{"compound": "monolayer NbOBr2 in the NbOI2 structure", "system": "at +4% strain along the metal-oxygen chain axis with the other axis held, in a form with the cell's two metals shifted opposite ways, on the polar form's lattice", "method": "r2SCAN+rVV10", "remark": "not checked against measurements", "ΔE relative to the polar phase [meV per 8-atom cell]": 25.47}
{"compound": "elementary step *CH2CCHC(CH2)O → *CH2CCHCCH2 + *O on the Ni/Si-terminated (010) facet of NiSi in the cell setting with b < a < c", "method": "optB88-vdW//rev-vdW-DF2", "remark": "not checked against measurements", "reaction energy with each species adsorbed separately [eV]": -0.99}
{"compound": "Si(100)-(2×1):H with one H per dimer atom", "system": "pyridine adsorbed, 1.18 nm² supercell, gas pressure 10 Pa", "method": "transition-state theory on optB88-vdW//r2SCAN+rVV10", "remark": "not checked against measurements", "log10(θ) at adsorption-desorption equilibrium for the intact molecule, 250 °C, reactions ignored": -8.9}
{"compound": "α-cristobalite SiO2(101) surface with a single-silanol density of 4.9 nm⁻²", "system": "reaction O-HfCl3* + N2H4 → O-HfCl2(NHNH2)* + HCl (co-reactant's ligand exchange; following O-H* + HfCl4 → O-HfCl3* + HCl; the grafted Hf is bonded to one O and one OH of the surface), surface cell area 1.63 nm²", "method": "rev-vdW-DF2//r2SCAN+rVV10", "remark": "not checked against measurements", "binding energy before reaction (negative if bound) [eV]": -1.34, "reaction energy with both reactants and products at infinite separation [eV]": 0.42, "energy of the separated products relative to the separated reactants, at the best site found [eV]": 0.31, "energy change from separated reactants to products still adsorbed on the surface [eV]": 0.11, "energy cost of desorbing the gaseous product from the surface [eV]": 0.32}
{"compound": "the reaction SiHSiH* → 2 SiH* on Mo(321)", "method": "rev-vdW-DF2", "transition-state Si–Si bond length for the bond being broken [angstrom]": 4.04, "ν‡ (magnitude of the imaginary frequency, fixed slab) [cm⁻¹]": 97, "q_ads(TS), net Bader charge [e]": -0.68, "ZPE correction to the forward barrier [eV]": 0.00}
{"compound": "cubic wolfram (W)", "space_group": "Im-3m, no. 229", "system": "nitrogen in an interstitial position (N_i), p(NH3) = p(H2) = 1 bar, assuming no compound formation", "method": "r²SCAN", "remark": "this method missed its lab check on heats of solution", "log₁₀ c_eq (dissolved N atoms per host atom, T = 100 °C)": -27.6, "log₁₀ c_eq (dissolved N atoms per host atom, T = 400 °C)": -14.5, "log₁₀ c_eq (dissolved N atoms per host atom, T = 800 °C)": -8.2}
{"compound": "hexagonal elemental ruthenium (Ru)", "space_group": "P6_3/mmc, no. 194", "system": "Os replacing Ru at the peak of the γ-surface path for a 1/3[1-100] displacement on (0001)", "method": "RPBE on r2SCAN geometries", "remark": "not checked against measurements", "segregation energy at the site closest to the fault plane (negative = bound) [eV]": 0.066, "ΔE_seg (most favorable site near the fault, negative = segregation favored) [eV]": -0.014}
{"compound": "rhombohedral IGZO (ZnInGaO4)", "space_group": "R3m, no. 160", "system": "cobalt dopant on a gallium site (CoGa)", "method": "r²SCAN", "cobalt Bader net charge at a total defect charge of +2 [e]": 1.76, "cobalt Bader net charge at a total defect charge of +1 [e]": 1.70, "cobalt Bader net charge at a total defect charge of -1 [e]": 1.35}